Cs2TlGaCl6 [#225] by DFT (PBEsol) => mass density 4.099 g/cm3, average nearest-neighbor distance ⟨dNN⟩ 2.720 Å, length of lattice vector a 10.68 Å, mean distance d_avg of the 6 nearest atoms from the Tl site 2.962 Å
Pb3ZrSn2O9 [#65] by r2SCAN meta-GGA => mass density 8.743 g/cm3, average nearest-neighbor distance ⟨dNN⟩ 2.173 Å, length of lattice vector a 5.797 Å, unit-cell edge length b 17.42 Å, lattice parameter c 4.116 Å, mean distance d_avg of the 6 nearest atoms from the Sn site 2.044 Å
Sr2TiTaO6 [P4/mmm] by DFT (PBEsol) => mass density 6.646 g/cm3, average nearest-neighbor distance ⟨dNN⟩ 2.126 Å, length of lattice vector a 3.967 Å, lattice parameter c 7.938 Å, mean distance d_avg of the 12 nearest atoms from the Sr site 2.809 Å
ordered Ge0.5Sn0.5SSe [#156] by r2SCAN+D3(BJ) => mass density 4.985 g/cm3, average nearest-neighbor distance ⟨dNN⟩ 2.551 Å, length of lattice vector a 3.626 Å, lattice parameter c 12.10 Å, mean distance d_avg of the 6 nearest atoms from the Ge site 2.521 Å
LaAuO2 [#187] by DFT (PBE) => mass density 8.156 g/cm3, average nearest-neighbor distance ⟨dNN⟩ 2.393 Å, length of lattice vector a 4.251 Å, lattice parameter c 4.786 Å, mean distance d_avg of the 5 nearest atoms from the Au site 2.430 Å
Li5Ta4O8 [#216] by DFT (PBE) => mass density 9.071 g/cm3
InBNP [Cm] by DFT (PBEsol) => mass density 5.341 g/cm3, average nearest-neighbor distance ⟨dNN⟩ 1.847 Å, length of lattice vector a 14.12 Å, unit-cell edge length b 3.019 Å, lattice parameter c 5.011 Å, interaxial angle β in the conventional cell 96.50 °
ordered AlP0.25As0.75 [#38] by DFT (PBEsol) => mass density 3.388 g/cm3, average nearest-neighbor distance ⟨dNN⟩ 2.417 Å, length of lattice vector a 3.982 Å, unit-cell edge length b 7.960 Å, lattice parameter c 11.25 Å, mean distance d_avg of the 4 nearest atoms from the Al site 2.437 Å
Mg3CdO4 [Pm-3m] by DFT (PBE) => mass density 4.725 g/cm3, average nearest-neighbor distance ⟨dNN⟩ 2.221 Å, length of lattice vector a 4.442 Å, mean distance d_avg of the 6 nearest atoms from the Cd site 2.221 Å
SnO2 [C2/c] by DFT (PBEsol) => mass density 5.554 g/cm3, average nearest-neighbor distance ⟨dNN⟩ 1.980 Å, length of lattice vector a 6.344 Å, unit-cell edge length b 14.34 Å, lattice parameter c 8.048 Å, interaxial angle β in the conventional cell 99.97 ° [observed: SnO2 (tetragonal, hexagonal or orthorhombic): density 6.95 g/cm³]
ThBiSe [#129] by DFT (PBEsol) => mass density 10.60 g/cm3, average nearest-neighbor distance ⟨dNN⟩ 2.992 Å, length of lattice vector a 4.323 Å, lattice parameter c 8.716 Å, mean distance d_avg of the 8 nearest atoms from the Bi site 3.218 Å
ordered InGa0.5Al0.5Se3 [#146] by DFT (PBEsol) => mass density 5.756 g/cm3, average nearest-neighbor distance ⟨dNN⟩ 2.584 Å, length of lattice vector a 6.684 Å, lattice parameter c 17.90 Å